DFT results

compound, space group, case, method, electron affinity [eV]
vanadyl phosphate, P4/nmm, "isolated sheet, thickness 1 layer", optB86b-vdW, 6.15